(11-20)-oriented AlGaInSb3 surface (space group P3m1, #156), 8.9 Å film by PBEsol -> electron affinity χ 4.02 eV
Cd3SeTe2 (space group I-4m2), (100) surface, 6.8 Å film by HSE06@PBE -> electron affinity χ 3.65 eV
La2O2Bi2Se3S, two-dimensional (2D) nanosheet by PBE (remark: doubtful) -> electron affinity χ 4.33 eV
KHgAs (space group P63/mmc), (11-20) surface, 4.5 Å film by r2SCAN -> electron affinity χ 1.46 eV